Computed values

crystal; space group; case; functional; remark; result
Al(CH3O)I2 adsorbate on Al3Ta(110), Al-terminated; -; -; optB88-vdW//rev-vdW-DF2; the same calculation in rev-vdW-DF2 missed its lab check on binding energies; "harmonic free energy of adsorption at 10 Pa (200 °C) -1.61 eV; harmonic free energy of adsorption at 10 Pa (300 °C) -1.31 eV; harmonic free energy of adsorption at 10 Pa (400 °C) -1.02 eV"
alpha-quartz SiO2; P3221; N on O's site next to Sn on Si's site, charge 0, spin 1/2, about C1 symmetry, nucleus: O with 1 Si at 1.60 Å and 1 Sn at 1.92 Å, 3.12 Å from the atom with the most spin; hybrid DFT (HSE06); -; "principal ¹⁷O hyperfine value (smallest in size) -2.12 MHz; principal ¹⁷O hyperfine value (middle in size) -2.17 MHz; principal ¹⁷O hyperfine value (largest in size) -7.82 MHz; core-polarization part of the isotropic ¹⁷O hyperfine coupling 1.27 MHz"
(111) face of bare gold; -; ordered monolayer of the thiol C7H8S (R-SH → RS* + ½ H2, R = benzyl), coverage 4.58 molecules nm⁻², 2 per surface cell; rev-vdW-DF2; "this kind of calculation missed its lab check; without the metal adatoms that real thiolates bind; such tilts were far too large; without the herringbone reconstruction"; mean tilt of the tails from the surface normal 15.5 degrees
process MoOCl(g) + e⁻ → MoCl(g) + O⁺(g) + 2e⁻; -; -; B2GP-PLYP-D3(BJ)//ωB97X-D3(BJ); not checked against measurements; thermochemical threshold energy at 0 K 20.05 eV
Al(CH3CH(CH2)CH3)2F* decomposition to Al(CH3CH(CH2)CH3)2* + F* on the Al termination of Al3Ti(110); -; -; rev-vdW-DF2; this method puts whole depositions too far uphill; reaction energy (each species adsorbed separately) 0.35 eV
trigonal yttrium oxyfluoride; -; substitutional S on the O site; hybrid DFT (HSE06); -; "distance from the S atom to its nearest neighbour, O (charge +6) 1.51 Å; displacement of the S atom from the lattice site (charge +6) 1.11 Å; distance from the S atom to its nearest neighbour, O (charge +2) 1.68 Å; displacement of the S atom from the lattice site (charge +2) 0.22 Å; distance from the S atom to its nearest neighbour, Y (charge 0) 2.50 Å; displacement of the S atom from the lattice site (charge 0) 0.30 Å"
t-HfO2 (101) slab in vacuum (P42/nmc, 5 cation layers); -; reference cell for hkl: 3.6 × 3.6 × 5.2 Å, adsorbate loading per face: 3 HCl per 45 Å²; r2SCAN+rVV10; "not checked against measurements; it may have no barrier to the lower form; only metastable"; "change from the bulk in the spacing between cation layers 1 and 2 (counted from the surface, mean of both faces) 2.6 %; change from the bulk in the spacing between cation layers 2 and 3 (counted from the surface, mean of both faces) 0.9 %"
wet-etch reaction in which NH3 in water breaks the Si-Si bond of silicon modeled as a SiH2(SiH3)-SiH3 cluster; -; reactants plus 3 explicit H2O, etchant conc. 1 M, direct non-adduct route; r2SCAN-D4/SMD//B3LYP-D4; this method missed its lab check; "Gibbs energy barrier at 25 °C (largest rise from the reactants or any minimum reached first) 147.5 kJ/mol; log10 of the Eyring rate per bond in s⁻¹ (25 °C, 1 mol/L of etchant) -13.0"
gas-phase DEA reaction WO2F + e⁻ → WOF⁻ + O; -; -; r2SCAN-D4//ωB97X-D3(BJ); "not checked against measurements; a ground state's spin is unsure"; thermochemical threshold energy at 0 K 5.92 eV
HfCuGe2; P4/nmm; -; DFT (r2SCAN); -; "lattice constant a 3.767 Å; lattice constant c 9.090 Å"
pristine RuAl (110) facet; -; "surface Ru atom (bonded to 6 Al and 4 Ru, and to Si of the adsorbate; level with the adsorbate-free surface's top heavy atom) beside reacted SiCl4 (split into Cl2Si (on Ru) and 2 × Cl (on Al and Ru)), areal coverage of 1.00 per square nanometer"; PBEsol ΔSCF on r2SCAN+rVV10 geometries; "its lab check passed, but had no case like this; its calibration, in a metal, may not carry over; other products may be lower"; core-level Ru 3d5/2 binding energy (from the Fermi level, calibrated to one measured line) 279.01 eV
gaseous ZrF3(NHMe2); -; name: (dimethylamine)trifluorozirconium; ωB97M-V//ωB97X-D3(BJ); not checked against measurements; adiabatic ionization energy 5.65 eV
ZnInGaO4 (indium gallium zinc oxide); R3m, rhombohedral; substitutional As on the Ga site, ordered structure, +2 charge state, defect concentration 1×10²⁰ cm⁻³, electron-phonon scattering neglected; PBEsol (partly with r2SCAN force constants) + T-matrix and Boltzmann transport; "the same calculation in r2SCAN missed its lab check on dopants that give free carriers; the defect's scattering is probably a little low; the real, disordered material conducts heat much less well"; "mean phonon-defect scattering rate (0.5 THz) 0.012 ns⁻¹; mean phonon-defect scattering rate (1 THz) 0.16 ns⁻¹; mean phonon-defect scattering rate (1.5 THz) 0.67 ns⁻¹; mean phonon-defect scattering rate (2 THz) 2.3 ns⁻¹; mean phonon-defect scattering rate (3 THz) 22 ns⁻¹; mean phonon-defect scattering rate (4 THz) 40 ns⁻¹"
gaseous NCCHO; -; 10 Pa partial pressure, N2 buffer gas at 100 Pa; unimolecular rate theory on CCSD(T)//PBE0-D3(BJ); "the same calculation in ωB97M-V missed its lab check on main-group rates; faster routes may be missing"; "log10 of the total one-step unimolecular decomposition rate in s⁻¹ (100 °C) -24.5; log10 of the total one-step unimolecular decomposition rate in s⁻¹ (200 °C) -16.7; log10 of the total one-step unimolecular decomposition rate in s⁻¹ (300 °C) -11.6; log10 of the total one-step unimolecular decomposition rate in s⁻¹ (400 °C) -8.1; temperature at which the total one-step unimolecular decomposition rate reaches 0.01 s⁻¹ 710 °C"
Si (silicon); -; defect pair of a Ga substitutional and an interstitial C atom, charge 0, spin 1/2, about C2v symmetry, nucleus: C with 2 Si at 1.82 Å and 1 Ga at 1.92 Å, part of the defect and with the most spin; r2SCAN on HSE06 geometries; in a test radical the isotropic part was over 25% off the all-electron value; "isotropic ¹³C hyperfine coupling a 116 MHz; axial ¹³C hyperfine coupling b (A∥ = a + 2b) 54.1 MHz"
fluorosilicate glass (SiOF) with 7% F; -; -; r2SCAN+rVV10; the glass is a bond-switching model; density 2.20 g/cm³
Ge (germanium); -; Ga–vacancy pair, net spin moment: 1 μB for charge -2, 0 μB for charge -3; DD-r2SCAN; "depends on the cell's size; other motions may carry the capture; such barriers missed their lab check, and real ones can be far lower"; Marcus capture barrier (hole capture at charge -3) 1.21 eV
neon–osmium neutral-atom pair in isolation; -; lowest-energy state found, classical scattering from the repulsive branch, as a function of c.m. collision energy; scalar-relativistic LDA; not checked against measurements; "momentum-transfer cross section (at 100 eV) 3.28 Å²; momentum-transfer cross section (at 300 eV) 1.99 Å²; momentum-transfer cross section (at 1000 eV) 1.05 Å²; momentum-transfer cross section (at 3000 eV) 0.525 Å²"
GaN (gallium(III) nitride); -; interstitial H atom, charge state +1; DFT (r2SCAN); -; "Bader charge of Ga (mean over 2 atoms 4.3 Å from the defect's centre) 1.61 e; Bader charge of N (one atom 4.3 Å from the defect's centre) -1.66 e"
Ir; Fm-3m; free-standing 0.96 nm thick (100) film, 5 atomic layers; DFT (r2SCAN); not checked against measurements; "excess energy over the bulk crystal (0 K) 0.577 eV/atom; excess energy per nominal surface area (0 K) 3.11 J/m²"
gas-phase dissociative ionization e⁻ + Si(CH2tBu)Cl3 → SiCl3⁺ + CH2tBu + 2 e⁻; -; -; B2GP-PLYP-D3(BJ)//ωB97X-D3(BJ); not checked against measurements; thermochemical threshold energy at 0 K 11.64 eV
the aqueous equilibrium [Ag(H2O)4]⁺ + C2O4²⁻ ⇌ [Ag(C2O4)(H2O)2]⁻ + 2 H2O; -; ligand, in any protonation state: oxalate; r2SCAN-D4/SMD//B3LYP-D4 with 12 explicit outer waters; "the same calculation in ωB97M-V/SMD missed its lab check; the method's mean absolute error on like measurements is 1.9 log units"; log10 of the binding constant at 25 °C -1.2
gaseous Ru(CO)3; -; -; PBE0-D3(BJ)//ωB97X-D3(BJ); -; energy of the triplet relative to the singlet 30.8 kJ/mol
ZnO:Sb (P6₃mc) with [Sb] = 8.8×10²⁰ cm⁻³ (2.08% of Zn sites); -; non-SOC calculation, ordered array of charge-neutral dopants, undoped r2SCAN cell parameters, dopant point group 3m; DFT (r2SCAN); "the same calculation in HSE06 missed its lab check; another form is close in energy, and other methods may prefer it"; "rise of the absorption edge (undoped host with as many electrons in rigid bands) 1.176 eV; optical effective mass (undoped host with as many electrons in rigid bands) 0.437 m_e; unscreened plasma energy (undoped host with as many electrons in rigid bands) 1.67 eV"
Mo(CH3NCH2)(N(CH3)2)/Mo5Si3(110) (Si-terminated); -; -; rev-vdW-DF2; this method missed its lab check; formation energy (against Mo(s), CH4(g), NH3(g) and H2(g)) 2.84 eV
hydroxylated anatase TiO2(001) surface with a terminal OH density of 4.7 nm⁻²; -; reaction OH* + EtSH → SEt* + H2O (surface group's replacement), surface cell area 1.28 nm²; transition-state theory on ωB97M-V//r2SCAN+rVV10; "not checked against measurements; the barrier may be largely the molecule's release from another site; the products lie above the transition state"; "log10 of the rate constant of crossing the barrier in s⁻¹ (from the adsorbed state, 300 °C) 5.0; log10 of the rate constant of crossing the barrier in s⁻¹ (from the adsorbed state, 400 °C) 6.2"
AlN (aluminum nitride); -; diffusion of interstitial Ga, path: the lowest for long-range travel within one plane, charge +1; DFT (r2SCAN); "a rival form or path lies close; not checked against measurements"; "migration barrier at a hydrostatic volume change of -1.5% 0.370 eV; migration barrier at a hydrostatic volume change of +1.5% 0.302 eV; migration barrier at -2% biaxial strain in the (001) plane 0.311 eV; migration barrier at +2% biaxial strain in the (001) plane 0.361 eV; migration barrier at -1% strain under uniaxial stress along [100] in the most favourable orientation 0.334 eV; migration barrier at +1% strain under uniaxial stress along [100] in the most favourable orientation 0.383 eV"
AlP (aluminium phosphide); F-43m, cubic; N substituting for P at an intrinsic stacking fault (ISF) on (111), defect charge 0, its bulk site taken as zero; PBEsol on rescaled r2SCAN geometries (VASP); not checked against measurements; "site energy (0.4 Å from the fault's middle towards the anion face, in hexagonal stacking) -0.007 eV; site energy (2.8 Å from the fault's middle towards the cation face, in hexagonal stacking) -0.020 eV"
the gas-phase dissociative electron attachment e⁻ + FeI2(CO)4 → FeI(CO)4⁻ + I; -; -; ωB97M-V//ωB97X-D3(BJ); "not checked against measurements; far from the other functionals; the double hybrid and the other functionals disagree"; thermochemical threshold energy at 0 K -0.69 eV
a free-standing (111) film of 6 cation layers cut from polar orthorhombic (Pca21) ZrO2; -; polar axis c, bare; r2SCAN+rVV10; not checked against measurements; "energy of the crystal that it was cut from relative to the bulk monoclinic (P21/c) phase 34.8 meV per cation; vacuum level at the polarization's positive face minus that at its negative face -1.84 eV"
zinc-blende SiGe; F-43m; interstitial C, an ordered alloy, charge -1, spin 1/2, about Cs symmetry, nucleus: Ge with 4 Si at 2.37 to 2.40 Å, 3.72 Å from the atom with the most spin, mean of 2 alike; hybrid DFT (HSE06); the isotropic part lacks core polarization; "principal ⁷³Ge hyperfine value (smallest in size) -12.7 MHz; principal ⁷³Ge hyperfine value (middle in size) -13.1 MHz; principal ⁷³Ge hyperfine value (largest in size) -16.6 MHz"
non-crystalline Al2O3 with 7.2 surface OH groups per square nanometer; -; "MoO2Br2 adsorbed on a full inhibitor layer of bis(dimethylamino)dimethylsilane (bound by SiMe2(NMe2)2 + H* → SiC4H12N* + C2H7N; 1.8 per nm²), less one molecule per cell,, at a gas pressure of 10 Pa, in a 1.11 nm² simulation cell"; transition-state theory on rev-vdW-DF2//r2SCAN+rVV10; "not checked against measurements; one patch of a glass that a learned potential made; the slab has a lower form; with estimated vibrations"; log10 of the equilibrium fractional coverage by the intact molecule, ignoring reactions (400 °C) -5.5